Calculated properties

| Crystal | Space group | Case | Method | Result |
|---|---|---|---|---|
| Ba6BiTe2I3 | C2/m | - | r2SCAN+rVV10 | avg. Bader charge (Ba) 1.29 e; avg. Bader charge (Bi) -1.87 e; avg. Bader charge (Te) -1.52 e; avg. Bader charge (I) -0.94 e |
| As<sub>2</sub>La<sub>6</sub>Sb<sub>3</sub>Se | C2/m | Sb-121 Mossbauer data | r2SCAN+rVV10 | average Mössbauer isomer shift (IS) referenced to InSb 1.09 mm/s |
| F<sub>6</sub>HfPd | P-31c | - | r2SCAN shifted to the HSE06 gap | refractive index for 589 nm light polarised normal to the c axis 1.58; refractive index at 589 nm for light polarized along c 1.61 |
| NaScSn2Cl8 | P2/m | - | r2SCAN+rVV10 | shortest Sc–Cl bond length 2.46 Å; shortest Sn–Cl bond length 2.69 Å; shortest Na–Cl bond length 2.73 Å |
| O<sub>9</sub>Sn<sub>2</sub>Sr<sub>3</sub>V | C2/m | - | r2SCAN+U | V spin moment magnitude (with SOC) 0.78 μB |
| C<sub>2</sub>O<sub>4</sub>Sn | C2/c | - | r2SCAN+rVV10 | avg. Bader vol. (Sn) 23.6 Å3; avg. Bader vol. (C) 4.9 Å3; avg. Bader vol. (O) 15.0 Å3 |
| ScTiNi4Ga2 | P-6m2 | - | r2SCAN meta-GGA | per-atom electron population of the occupied Ga(4s) states 1.3; centroid of the occupied Ga 4s PDOS (E<sub>F</sub> = 0) -7.18 eV; per-atom electron population of the occupied Ga(4p) states 2.7; centroid of the occupied Ga 4p PDOS (E<sub>F</sub> = 0) -3.22 eV |
| Ag<sub>4</sub>AuGa | Amm2 | - | r2SCAN meta-GGA | CIE 1976 lightness 92; CIELAB a* (+ red, − green) 0.00; colour coordinate b* 4; CIELAB chroma C* 4 |